Calculated properties

1. gas-phase reactant complex of Sb(N(CH₃)₂)3 + CH₃OH -> Sb(N(CH₃)₂)2(CH₃O) + HN(CH₃)₂ (protolysis), spin singlet: PBE0-D3(BJ)//ωB97X-D3(BJ) (remark: not checked against measurements) enthalpy at 298 K relative to the separated reactants -27.4 kJ/mol
2. amorphous oxide with a metal composition of In:Ga:Zn = 3:1:1, O atom (bonded to 3 In and 1 Zn; 2.63 Å from the defect) at an O vacancy holding two H (charge +2; as one H on metal and a hydroxyl; the missing O was bonded to 3 In and 1 Zn; nearest metals In at 2.1 Å, In at 2.2 Å, Zn at 2.7 Å, In at 2.7 Å and Zn at 2.9 Å): r²SCAN (remark: such values missed their lab check; a learned potential made the glass) quadrupole coupling C_Q of ¹⁷O 0.88 MHz, field-gradient asymmetry η 0.83
3. reaction Ru(Me-amd)2(CO)2* → Ru(Me-amd)2(CO)* + CO* on Al-terminated RuAl(100) precovered with 1.9 Me-amd per nm², 1.61 nm² cell, Me-amd: N,N'-dimethylacetamidinate: rev-vdW-DF2 (remark: this method missed its lab check on clean surfaces' barriers; any barrier to entering the layer is left out; DFT didn't follow the whole path) energy of the transition state relative to the gas-phase reactant -1.10 eV
4. α-cristobalite SiO2(101) with 4.9 single silanols per nm², band of the B-O stretch of OH bonded to B (mixed with the B-O stretch of O bonded to B and Si; one mode per cell) at the reacting site after the step B-O-H* + Hf(NMe2)4 → B-O-Hf(NMe2)3* + HNMe2 (earlier: BCl3 binds at O-H and loses Cl as HCl, then H2O replaces the grafted group's Cl with OH, releasing HCl (twice)), 1.6 nm² cell: rev-vdW-DF2 (remark: such values missed their lab check in r2SCAN+rVV10; the product may have lower forms) harmonic wavenumber 1278 cm-1
5. amorphous In-Zn-O with In:Zn = 1:2, In atom (bonded to 5 O; 3.16 Å from the defect) at interstitial H (charge +1; as a hydroxyl; nearest metals Zn at 2.4 Å, Zn at 2.5 Å, In at 2.7 Å, In at 2.7 Å and Zn at 3.0 Å): r²SCAN (remark: such values missed their lab check, which had only other elements; a learned potential made the glass) quadrupole coupling C_Q of ¹¹⁵In -132 MHz, field-gradient asymmetry η 0.83
6. amorphous GeSe2, one HCl molecule, at one cell's bottleneck, centred 2.49 Å from the nearest atom of the undisturbed glass, closest contact H to Se 2.13 Å: transition-state theory on r2SCAN+rVV10 (remark: not checked against measurements; a learned potential made the glass; one of the path's saddles is unconfirmed, so the barrier may be too low; uncertain by an order of magnitude or more; a real film may be far more permeable) log10 of the permeability in mol/(m s Pa) (that cell's, dilute gas, 200 °C) -21.2, log10 of the permeability in mol/(m s Pa) (that cell's, dilute gas, 400 °C) -19.5
7. clean Ge(100)-p(2×2) with buckled dimers, one impact of a neutral 25 eV Ar atom, θi = 0°, b = 1.00 Å from Ge at −1.6 Å and 1.57 Å from Ge at −3.0 Å relative to the top, T_slab = 0 K: r2SCAN molecular dynamics (remark: one trajectory, not a mean) greatest depth of the Ar (below the host's highest atom, negative above it) 1.75 Å, closest approach of the projectile to any Ge atom 1.69 Å, greatest recoil energy of any of the slab's Ge atoms 6.21 eV
8. TaN (space group P-6m2), Au migration by the vacancy mechanism, on N's site, paired with a vacancy of N: RPBE on r2SCAN geometries (remark: not checked against measurements; activation energies built on it missed their lab check) migration barrier (within the (001) plane) 3.95 eV, upper bound on the migration barrier (in all three dimensions) 4.11 eV, top of the highest hop in which the guest moves (above the lowest guest-vacancy pair) 1.48 eV
9. hydroxylated α-Al₂O₃ (0001) facet with bridge-bonded OH at a surface concentration of 15.3/nm², C atom (in a molecule with no bond to the surface; bonded to 3 H and C) of intact adsorbed Pt(MeCp)Me3, adsorption density 0.73 nm⁻²: HSE06 ΔSCF on r2SCAN+rVV10 geometries (remark: not checked against measurements) core-level C 1s binding-energy shift (relative to C bonded to 3 H and C in gaseous Pt(MeCp)Me3) -1.00 eV
10. interstitial hydrogen in amorphous indium gallium zinc oxide (In:Ga:Zn = 2:3:1), structure 5, 174 atoms per cell: r2SCAN + transition-state theory (remark: a learned potential made the glass; not checked against measurements) ratio of the proton's diffusivity to the deuteron's (at 100 °C) 3.3, ratio of the proton's diffusivity to the deuteron's (at 200 °C) 2.3, ratio of the proton's diffusivity to the deuteron's (at 300 °C) 1.9
11. iridium dioxide (space group P4₂/mnm), solute Cr atoms, Δμi ≤ 0 and vacancy E_f ≥ 0 as the only bounds on the rich limits, no limits from other compounds: PBEsol on r2SCAN geometries (remark: the same calculation in r2SCAN missed its lab check) equilibrium activation energy of diffusion by Ir vacancies, from its most stable site (Ir-rich) 7.31 eV, equilibrium activation energy of diffusion by Ir vacancies, from its most stable site (O-rich) 4.66 eV
12. amorphous InGaZnO₄ capped with amorphous SiO₂, added N atom (bonded to 1 Si at 1.70 Å, 2 Zn at 1.95 to 2.20 Å and 1 In at 2.13 Å; 0.3 Å into the amorphous InGaZnO4 from the interface) at an O vacancy with 2 N in place of 2 O beside it (charge 0; 1.0 Å into the amorphous InGaZnO4 from the interface) in a stack: PBEsol ΔSCF on HSE06 geometries (remark: atoms' shifts narrowly missed their lab check; one small model of the interface; includes a wider rearrangement of the stack) core-level N 1s binding energy (from the valence band maximum of amorphous InGaZnO4, calibrated to one measured line) 395.01 eV
13. amorphous oxide with a metal composition of In:Ga:Zn = 4:1:1, O atom (of a hydroxyl; neighbours In at 2.28 Å (which has 6 O), In at 2.41 Å (6 O), In at 2.48 Å (6 O); H at 0.965 Å; 0.97 Å from the defect) at interstitial H (charge +1; as a hydroxyl; nearest metals In at 2.7 Å, Zn at 2.7 Å, Zn at 2.8 Å, In at 2.8 Å and In at 2.9 Å), smeared by 1 eV, energy axis anchored to the peak position measured for ZnO: LAK with a full core hole on r2SCAN geometries (remark: not checked against measurements; a learned potential made the glass) peak cross-section of the O K-edge absorption (1st of 2 peaks) 1.24 Mb, peak cross-section of the O K-edge absorption (2nd of 2 peaks) 1.18 Mb
14. amorphous In-Zn-O with In:Zn = 1:1, O atom (neighbours Zn at 1.97 Å (which has 4 O), Zn at 2.02 Å (4 O), In at 2.15 Å (5 O), In at 2.32 Å (5 O)), quenched sample no. 5, free of defects, convolved with a 1 eV broadening function, energies calibrated on the observed peak of ZnO: r2SCAN with half a core hole (remark: such values missed their lab check; a learned potential made the glass) onset of the O K-edge absorption (where the cross-section reaches 0.25 Mb) 531.54 eV, centroid of the O K-edge absorption (over 528 to 548 eV) 538.25 eV, peak energy of the O K-edge absorption (1st of 4 peaks) 533.7 eV, peak energy of the O K-edge absorption (2nd of 4 peaks) 535.1 eV, peak energy of the O K-edge absorption (3rd of 4 peaks) 537.8 eV, peak energy of the O K-edge absorption (4th of 4 peaks) 541.7 eV
15. rhodium aluminide (space group Pm3̄m), Iᵢ diffusion: r²SCAN (remark: not checked against measurements; the small cell strains the interstitial, raising its energy; the small cell strains the saddle, raising its energy) migration barrier for diffusion in three dimensions (without zero-point energy) 0.73 eV, migration barrier for diffusion in three dimensions (with zero-point energy) 0.72 eV
16. amorphous In-Ga-O with In:Ga = 2:1, O atom (bonded to 3 In and 1 Ga; 2.69 Å from the defect) at an O vacancy holding two H (charge +2; as one H on metal and a hydroxyl; the missing O was bonded to 1 In and 2 Ga; nearest metals Ga at 1.8 Å, Ga at 2.0 Å, In at 2.6 Å, In at 3.3 Å and In at 3.3 Å): r²SCAN (remark: such values missed their lab check; a learned potential made the glass; includes a lasting rearrangement of the glass) quadrupole coupling C_Q of ¹⁷O -1.71 MHz, field-gradient asymmetry η 0.49
17. antimony tritelluride, primary Te recoil, tetradymite structure, 6-fold coordinated by Sb, 140-atom supercell at 0 K, r2SCAN+rVV10 lattice constants, recoil ~3° from [112̄0] and 45° from a bond direction, impact parameter 0.2 Å with the Te atom 4.3 Å ahead, single trajectory at 22.6 eV recoil energy: HSE06 on r2SCAN geometries (remark: not checked against measurements; may depend on the cell's size, as an interstitial ended nearer an image of its vacancy) energy stored in the relaxed damage 3.47 eV
18. hafnium monocarbide (space group Fm3̄m), fluorine trapped by the hafnium vacancy, F in V_Hf (5 Hf, 1 C nearby), displaced host C, solution energy with vacancy formation, μ_F from F₂(g), μ_Hf = elemental Hf: r2SCAN+rVV10 on rescaled r2SCAN geometries (remark: not checked against measurements) solution energy (without zero-point energy) 3.85 eV, solution energy (with zero-point energy from r2SCAN) 3.86 eV
19. (111)-oriented CoSi₂ with a bare surface ending in the atomic planes Si, Co, Si, surface Co atom (bonded to 7 Si, and to C of the adsorbate; 0.5 Å below the adsorbate-free surface's top heavy atom) beside intact adsorbed Co2(CO)8, adsorption density 0.91 nm⁻²: r2SCAN ΔSCF on r2SCAN+rVV10 geometries (remark: its lab check passed, but had no case like this; its calibration, in a metal, may not carry over; at best metastable, as a reacted form is lower) core-level Co 2p3/2 binding energy (from the Fermi level, calibrated to one measured line) 778.85 eV
20. polar orthorhombic Hf₀.₅Zr₀.₅O₂ (space group 29) with cation-site Mg at 6.25% and compensating O vacancies on 3.12% of the O sublattice, film orientation (111), biaxial strain 0%, one Hf₁₅Zr₁₅Mg₂O₆₂ SQS, switching path: uniform, via Pbcm, oxygen through the cation planes: HSE06 on r2SCAN+rVV10 geometries (remark: not checked against measurements) switching barrier 183.2 meV per formula unit
21. rutile TiO₂ with 1 Ti replaced by Mg and 1 by W in a supercell of 16 formula units, most favourable arrangement found, vanishing stress tensor, Fmm2, reference rutile cell axes with a ≤ b: PBEsol (remark: the same calculation in r2SCAN+rVV10 missed its lab check; functionals disagree on how polar it is; the cell is polar, so this may be a frozen ferroelectric's response; undoped rutile TiO2 comes out much too soft) soft-mode frequency along a 34 cm-1, soft-mode frequency along b 34 cm-1, soft-mode frequency along c 50 cm-1, soft-mode share of the ionic permittivity along a 0.44, soft-mode share of the ionic permittivity along b 0.44, soft-mode share of the ionic permittivity along c 0.62
22. iridium monosilicide (space group Pnma), vacancy-assisted osmium migration, substitutional on the Ir site, paired with an Ir vacancy, b < a < c setting: r²SCAN Bader charge of Os (in the lowest state) -1.16 e, magnetic moment of Os (in the lowest state) 0 μB, relaxation volume (in the lowest state) -4.3 Å³, shortest Os-Si distance (in the lowest state) 2.41 Å, shortest Os-Ir distance (in the lowest state) 2.95 Å
23. AlCl₃ adsorbed on an Al/Ni-terminated NiAl(110) slab already carrying 1.2 iPr-dad per nm², 1.64 nm² cell, iPr-dad: 1,4-diisopropyl-1,4-diazabutadiene: RPBE//rev-vdW-DF2 (remark: the same calculation in rev-vdW-DF2 missed its lab check on clean surfaces; the clean surface's cell may differ in width) change in adsorption energy from the clean surface (positive if weaker) 0.17 eV
24. amorphous In-Ga-O with In:Ga = 1:2, O atom (neighbours Ga at 1.84 Å (which has 4 O), Ga at 1.87 Å (5 O), Ga at 1.91 Å (4 O)), quenched sample no. 8, free of defects, convolved with a 1 eV broadening function, energies calibrated on the observed peak of ZnO: r2SCAN with half a core hole (remark: not checked against measurements; a learned potential made the glass) peak cross-section of the O K-edge absorption (1st of 2 peaks) 1.54 Mb, peak cross-section of the O K-edge absorption (2nd of 2 peaks) 0.45 Mb
25. hydroxylated monoclinic HfO2(-111), with 2.3 terminal OH and 2.3 bridging OH per nm², then modified (OH replaced by Cl: 0.8 per nm²), recoil ejection of Hf from the surface, kick along the outward normal to the Hf atom, which has 6 Hf-O and 1 Hf-Cl bonds to the surface and lies 1.91 Å below the highest atom, 1.31 nm² cell at 0 K: HSE06 on r2SCAN geometries (remark: not checked against measurements) frozen-atom removal energy (to take neutral Hf far away with every atom frozen) 25.07 eV
26. O_i point defect near the interface of a-HfO₂ on a-Al₂O₃, in amorphous Al₂O₃, 5.5 Å away from interface 1, relaxed coordination 1 × Al + 1 × O in charge state +1 and 3 × Al in charge state -2: r²SCAN (remark: one site in one model; the glass itself may hold the carrier; not converged with the cell's size; the same calculation in HSE06 missed its lab check) transition level above valence band of amorphous HfO2 (0/-2) 0.90 eV
27. solid V(C8H11)2 (C8H11 has SMILES CC1(C)C=C[CH-]C=C1), P21/c molecular crystal with 4 formula units in the primitive unit cell: r2SCAN+rVV10//rev-vdW-DF2 (remark: the same calculation in rev-vdW-DF2 missed its lab check on differences between like compounds) static sublimation energy (no vibrations) 97.4 kJ/mol, sublimation enthalpy at 298 K (estimated as the static energy minus 2RT) 92.4 kJ/mol
28. AlTa₂C (space group P6₃/mmc), chlorine trapped by the carbon vacancy, 6 Ta and 6 C around the chlorine atom: r²SCAN Bader charge of Cl -1.10 e, Bader volume of Cl 14.0 Å³
29. one Y atom on suspended single-layer 1H-WS₂ with one O substituting for S on the upper side: RPBE on r2SCAN+rVV10 geometries (remark: the same calculation in r2SCAN+rVV10 missed its lab check) binding energy (at its deepest site, against the free atom, positive if bound) 2.25 eV, energy relative to the free atom (at the transition state for passing through) 3.94 eV, energy relative to an adatom on the pristine sheet (at its deepest site) -1.01 eV, energy relative to an adatom on the pristine sheet (at the transition state for passing through) 5.17 eV
30. monoclinic gallia, beryllium at the gallium position, charge +1, spin 1, on the Ga site with 4 O at a mean 1.84 Å, about C1 symmetry, nucleus: Ga with 6 O at 1.91 to 2.13 Å, 4.25 Å from the atom with the most spin: DD-PBE0 on HSE06 geometries (remark: a lower, rearranged state exists) quadrupole coupling eQVzz/h of ⁶⁹Ga 17.3 MHz, net spin on the atom (in its Voronoi cell) -0.005 electrons
31. HCOOH* dissociation to CHOH* + O* on PF₃/Rh(111) with 3.0 PF₃ species/nm², surface cell area 1.01 nm²: rev-vdW-DF2 (remark: not checked against measurements; an adsorbed state may be short-lived) reaction energy (each species adsorbed separately) 0.25 eV
32. bare Al(111) surface, band of the symmetric Al-Mo stretch of Mo bonded to four Al, two Cl and O (mixed with the motion of the slab's own bonds; Mo-Cl stretch of Cl bonded to Mo; one mode per cell) at the reacting site after the step MoO2Cl2 → MoOCl2* + O*, cell area 1.1 nm²: PBEsol (remark: the product may have lower forms) mean length of the stretching bonds 2.576 Å